Simulation summary

LAK on r2SCAN geometries predicts that a Ga atom (bonded to 6 O; 3.54 Å from the defect) at an O vacancy holding one H (charge -1; as H on metal; the missing O was bonded to 1 In, 1 Ga and 1 Zn; nearest metals In at 1.5 Å, Ga at 1.6 Å, Ga at 2.6 Å, Ga at 3.5 Å and Ga at 3.6 Å) in amorphous InGaZnO4 (remark: such values missed their lab check; a learned potential made the glass; the structure isn't a minimum in HSE06; metals trap two of the electrons, and in HSE06 such forms are almost never as stable as charge +1) has a quadrupole coupling C_Q of ⁷¹Ga of 6.8 MHz.